Computed values

Formula & Case & Method & Remark & Result \\
\hline
the gas-phase reaction Al(CH3CH(CH2)CH3)2(EtCp) → Al(CH3CH(CH2)CH3)(EtCp) + CH3CH(CH2)CH3 & - & rev-vdW-DF2//PBE0-D3(BJ) & not checked against measurements & ΔH_298K of reaction 288.1 kJ mol⁻¹ \\
fluorite-type AuIn$_{2}$ & crystal structure from r2SCAN & r2SCAN + Boltzmann transport with a constant relaxation time & this method missed its lab check on Hall coefficients for a constant mean free path & ordinary Hall effect (OHE) coefficient at 295 K (weak field, negative for electrons) 1.03 ×10⁻¹⁰ m³/C \\
a-SiO$_{2}$ in the dried state (surface concentration of free OH: 1.4/nm²) with Si sites that are strained and exposed & reaction aniline → NHPh* + H* (by N-H scission, opening one of the surface's Si-O bonds), 1.45 nm² supercell & HSE06-D3(BJ)//r2SCAN+rVV10 & not checked against measurements; one patch of a glass that a learned potential made; the slab has a lower form & final-state energy with products adsorbed, relative to reactants at infinite separation -2.09 eV \\
O vacancy near the interface of La-doped HfO2/SiO2 on Si(001) & 1.8 Å into the amorphous HfO2 from interface 2, the first interface of SiO2 with HfO2, total charge +1, reaction: H in the O vacancy → the vacancy + H on a nearby anion & HISS + transition-state theory with a kT/h prefactor & one path at one site in one model; the products have a lower arrangement; not checked against measurements & log10 of the backward rate constant in s⁻¹, including ZPE correction, at 125 °C 4.6; log10 of the backward rate constant in s⁻¹, including ZPE correction, at 400 °C 8.3 \\